Simulation summary

Calculations on Eu2SiO4 [P21/m] with DFT (r2SCAN) yield an E_form of -3.2 eV per atom.

With DFT (PBE), we obtain for LaPtIn [Pnma] an E_form of -1.0 eV per atom.

Calculations on Li11Pd4 [P-6m2, #187] with DFT (r2SCAN) yield an E_form of -0.2 eV per atom.

With r²SCAN+U, we obtain for GaV2O4 [I41/amd, #141] an E_form of -2.4 eV per atom.

With r²SCAN+rVV10, we obtain for gamma-PdCl2 [P21/c] an E_form of -0.7 eV per atom. In the lab, PdCl2 (Pnnm) shows a formation enthalpy of -189.9 kJ/mol (298 K).

With DFT (r2SCAN), we obtain for Sr2YSi6 [I41/amd, #141] an E_form of -0.5 eV per atom.

With DFT (r2SCAN), we obtain for Li4Pt2PbSi [I-42d, #122] (non-spin-polarized) an E_form of -0.6 eV per atom.

With r²SCAN+rVV10, we obtain for Ti3TaNb3Mo [R3m, #160] an E_form of 0.0 eV per atom.

With DFT (r2SCAN), we obtain for La2MnO2Se2 [Ibam, #72] an E_form of -2.7 eV per atom.

Calculations on KIrBi4 [I4/mcm] with DFT (r2SCAN) yield an E_form of -0.1 eV per atom.

Calculations on Ac2MgVO6 [Pmna] with r²SCAN+U yield an E_form of -3.3 eV per atom.

Calculations on Na2FeNbO6 [R3] with DFT (PBE) yield an E_form of -1.9 eV per atom.